| Crystal | Method | Remark | Result |
|---|---|---|---|
| Ge/Si1−xSnx (x = 0.03125) heterostructure, coherently strained to (001)-oriented Ge | HSE06 + SOC | - | electron barrier from the first layer into the second -0.696 eV; hole barrier from the first layer into the second 0.481 eV; computed first layer's gap 0.716 eV; computed second layer's gap 0.500 eV |
| Fm-3m Ag(110) on I4122 CdAs2(100), fit 3 | r²SCAN+rVV10 | this method failed a lab check: work of separation | work of separation 1.36 J/m² |
| F-43m CdS(111)A on R-3c Ga2O3(0001) | r²SCAN+rVV10 | - | work of separation 1.01 J/m²; shortest distance across 2.29 Å; interface dipole -0.716 eV |
| zircon-type SmCrO4 | r2SCAN meta-GGA | - | shear modulus 46 GPa; Young's modulus 123 GPa |
| pyroxene-type BiGaO3(010) surface | r2SCAN meta-GGA | - | ionization potential 4.9 eV |
| MoZr on top of amorphous Al2O3 | r²SCAN with HSE06 band edges | a learned potential made the glass; doubtful | hole barrier 4.59 eV |
| P-6m2 MoP(10-11) on I-43m Pd16S7(110) | r²SCAN+rVV10 | - | work of separation 3.16 J/m²; shortest distance across 2.28 Å; contact potential -0.688 eV |
| Zr(0001) on a Ba2OTe(001) substrate, coincidence cell 2 | r²SCAN+rVV10 | - | shortest distance across 3.04 Å; interface dipole 2.44 eV |